Calculated properties

Crystal; Space group; System; Method; Remark; Result; observed
ScTaB2; Pmn21; (100) face, slab thickness = 7.8 Å; GGA-PBEsol; -; work function 3.67 eV; -
ferroelectric orthorhombic HfO2; -; point defect P_O (3-fold site), 1 in every 16 substituted; PBE+rVV10L; doubtful: it includes the strain energy of another functional's geometry; substitution energy 8.22 eV; -
MgAl3; Cmmm; point defect Sn_Mg, 1 in every 8 substituted; GGA-PBEsol; -; "lattice constant a 5.871 Å; lattice constant b 8.227 Å; lattice constant c 2.924 Å; mean distance from the doped site to its 12 nearest neighbours 2.963 Å; change in volume per atom 0.848 %"; -
MgZnO2; P3m1; point defect Al_Zn (site 2 of 2), 1 in every 8 substituted; GGA-PBEsol; -; "lattice constant a 3.258 Å; lattice constant c 10.31 Å; mean distance from the doped site to its 4 nearest neighbours 1.808 Å; change in volume per atom 0.115 %"; -
AgBiS2; R-3m; neutral Bi-on-Ag antisite, 28-atom cell; GGA-PBE; -; "mean outward shift of the defect site's first shell of neighbours 0.030 Å; largest shift of a host atom 0.095 Å"; -
ScCu3In2O6; C2/m; (010) face, slab thickness = 9.8 Å; PBE+U; doubtful: it includes the strain energy of another functional's geometry; surface energy 0.97 J/m²; -
HfTiO4; I-4m2; -; PBEsol+U; -; volume 12.8 Å³ per atom; -
rock-salt CdO; -; (001) face, slab thickness = 9.4 Å; LDA; -; surface energy 0.95 J/m²; CdO (Fm-3m): mean surface energy = 0.5 J/m² (rough surface enthalpy from heat of dissolution of powder, heat of solution calorimetry)
WMoTe4; -; sheet; GGA-PBE; -; electron affinity 3.70 eV; -
2H-SiC; P63mc; (10-10) face, slab thickness 16.0 Å, H-passivated; r²SCAN; -; theoretical smallest direct gap 3.368 eV; bulk SiC (cubic, F-43m): smallest direct gap = 6.0 eV (300 K)
TiTaAl6; Cmmm; neutral point defect V_Al (site 3 of 3), pure-element reservoirs, 32-atom supercell; GGA-PBE; doubtful: it includes the strain energy of another functional's geometry; formation energy 2.12 eV; -
LaLuO3; P3m1; (11-20) face, slab thickness = 5.6 Å; GGA-PBE; -; "mean distance to the nearest neighbour 2.171 Å; distance between the film's outermost nuclei 4.604 Å; shortest distance between two atoms 1.994 Å"; -